1. Si3H8 adsorbed on Ru/Si-terminated CsCl-type RuSi(110) precovered with 2.1 tmm per nm², 0.97 nm² cell, tmm: trimethylenemethane: rev-vdW-DF2 (remark: an adsorbate has partly split; it may split as it lands) shortest interfacial Si–Ru bond, adsorbate Si to surface Ru 2.37 Å, shortest interfacial H–Ru bond, adsorbate H to surface Ru 1.73 Å, longest Si–H bond in the adsorbed species 1.69 Å, maximum Si-Si bond length within the adsorbate 2.83 Å